First-principles data

| compound | space group | system | theory | remark | result |
|---|---|---|---|---|---|
| an O vacancy near the interface of SiO2 on Si3N4 | - | 0.4 Å into the amorphous SiO2 from interface 1, at a site bonded to 2 Si | TASK | one site in one model; the carrier is trapped on other atoms nearby; the same calculation in HSE06 missed its lab check | effective correlation energy U (charge 0) 3.68 eV; effective correlation energy U (charge -1) 0.59 eV |
| reaction [In(H2O)6]³⁺ + C4H4O5²⁻ ⇌ [In(C4H4O5)(H2O)3]⁺ + 3 H2O in aqueous solution | - | ligand, in any protonation state: L-malate | ωB97M-V/SMD//B3LYP-D4 with 12 explicit outer waters | this method missed its lab check; the method's mean absolute error on like measurements is 1.8 log units | log10 of the binding constant at 25 °C 8.9; standard Gibbs energy of reaction at 25 °C -50.7 kJ/mol |
| trimethyl(pyrrolidino)silane adsorbed on W(110), with half a layer of O in threefold hollows (2×1) | - | coverage 0.88 per nm², intact | rev-vdW-DF2 | - | shortest bond from adsorbate H to surface W 2.19 Å |
| beta-silicon nitride | - | C-C pair (C_Si–C_N), charge +2, spin 1/2, on the N site with 3 Si at a mean 1.73 Å, about Cs symmetry, nucleus: N with 1 C at 1.44 Å and 2 Si at 1.74 Å, 1.44 Å from the atom with the most spin | r2SCAN on HSE06 geometries | - | quadrupole coupling eQVzz/h of ¹⁴N -3.87 MHz; net spin on the atom (in its Voronoi cell) 0.036 electrons |
| low-density amorphous InGaZnO4 (4.75 g/cm³) | - | In atom (bonded to 5 O; 3.55 Å from the defect) at an O vacancy (charge 0; the missing O was bonded to 2 In, 1 Ga and 1 Zn; nearest metals Zn at 1.8 Å, Ga at 1.9 Å, In at 2.6 Å, In at 2.6 Å and Ga at 3.3 Å) | r2SCAN | such values missed their lab check, which had only other elements; a learned potential made the glass | quadrupole coupling C_Q of ¹¹⁵In 97 MHz; field-gradient asymmetry η 0.69 |
| interstitial C solute at the (011) twin grain boundary in C54-type TiSi2 | - | 3.53 solute atoms per nm², with a the shortest axis and c the longest | r2SCAN | - | shortest C-Si distance 1.92 Å; Bader charge of the C solute -2.68 e; expansion normal to the boundary, relative to the clean one 0.10 Å |
| atomic Si adsorbed on Si-terminated HfSi(210) (axes b < c < a) | - | - | rev-vdW-DF2 | - | net Bader charge on the adsorbate -0.36 e; work function change on adsorption (one adsorbate per 1.07 nm²) 0.12 eV; highest harmonic wavenumber of the adsorbate 323 cm-1 |
| gas-phase dissociation CF3CH=CHCF3⁺ → CF3CHCH + CF3⁺ | - | parent molecule: (E)-1,1,1,4,4,4-hexafluoro-2-butene | ωB97M-V//ωB97X-D3(BJ) | not checked against measurements | dissociation energy at 0 K 2.21 eV |
| reaction Mo(N(CH3)2)4* → Mo(CH3NCH2)(N(CH3)2)3* + H* on Mo(110) precovered with 3.4 C2H5 per nm² | - | 1.75 nm² cell | rev-vdW-DF2 | this method missed its lab check on clean surfaces' barriers | activation barrier from the adsorbed reactant 0.45 eV; energy of the transition state relative to the gas-phase reactant -1.90 eV; energy of the transition state less that on the clean surface, both relative to the gas 1.72 eV |
| a-TiO2 (4.1 OH/nm²) | - | reaction C5H13O3Si* + H2O → C5H14O3Si + OH* at a full inhibitor layer of trimethoxy(propyl)silane (bound by Si(nPr)(OMe)3 + H* → SiC5H13O2* + CH4O; 2.0 per nm²), 1.46 nm² cell, gas at 10 Pa | transition-state theory on ωB97M-V//r2SCAN+rVV10 | r2SCAN+rVV10 missed its lab check on layers' densities and losses; one patch of a glass that a learned potential made; the reference surface relaxed to a lower form; with estimated vibrations | Arrhenius activation energy of the reaction from the adsorbed state (250 °C) 1.32 eV; log10 of the rate constant of the reaction from the adsorbed state in s⁻¹ (250 °C) 0.0; log10 of the reverse rate constant in s⁻¹ (250 °C) 9.8; Arrhenius activation energy of desorption of the gaseous product (250 °C) 1.28 eV; log10 of the rate constant of desorption of the gaseous product in s⁻¹ (250 °C) 7.1; log10 of the reaction probability per collision (250 °C) -11.4 |
| (100) 180° domain wall in orthorhombic Pca21 ZrO2 | - | with the tetragonal pattern kept and the polar layers shifted by half a cell, at -1% biaxial strain across the polar axis | r2SCAN+rVV10 | - | mean bond length of Zr (inside a domain) 2.151 Å; mean bond length of Zr (at the wall) 2.198 Å; mean bond length of Zr (at the moving wall's transition state) 2.193 Å |
| zinc-blende Si0.5Ge0.5 | - | Si vacancy, an ordered alloy, charge -1, spin 3/2, about Td symmetry, nucleus: Ge with 3 Si at 2.42 Å, with the most spin, mean of 4 alike | HSE06 | the isotropic part lacks core polarization | principal ⁷³Ge hyperfine value (smallest in size) -70.0 MHz; principal ⁷³Ge hyperfine value (middle in size) -70.0 MHz; principal ⁷³Ge hyperfine value (largest in size) -86.0 MHz |
| α-AlF3(01-12) with one added AlF3 unit | - | reaction Al(Me2amd)2* + F* + H(Me2amd)(g) → Al(Me2amd)3* + HF(g) (Me2amd = N,N'-dimethylacetamidinate) at the added Al atom (originally bonded to 5 F), 1.92 nm² cell | ωB97M-V//r2SCAN+rVV10 | not checked against measurements; a state may be metastable | reaction energy of the ligand's uptake 0.96 eV |
| dissociation of gaseous (InI3)2 into its monomers | - | - | ωB97M-V//ωB97X-D3(BJ) | not checked against measurements | bond dissociation energy at 0 K 1.03 eV |
| ordered Hf0.5Zr0.5O2 | Pc | O vacancy, polar orthorhombic phase, Hf and Zr in alternate (001) planes, charge -1, spin 1/2, on the O site with 2 Hf and 2 Zr at a mean 2.19 Å, about C1 symmetry, nucleus: Zr with 6 O at 2.10 to 2.42 Å, with the most spin | HSE06 | hardly checked against measurements for such a metal; the orbital term is left out, and may be large; the isotropic part lacks core polarization | axial ⁹¹Zr hyperfine coupling b (A∥ = a + 2b) 7.42 MHz |
| amorphous SiO2 with 4.1 OH per nm² | - | HfCl4 adsorbed on a full inhibitor layer of acetic acid (bound by AcOH + OH* → C2H3O2* + H2O; 3.4 per nm²), less one molecule per cell,, 1.45 nm² cell | ωB97M-V//r2SCAN+rVV10 | not checked against measurements; one patch of a glass that a learned potential made; the slab has a lower form | molecular adsorption energy (negative if bound) -1.35 eV |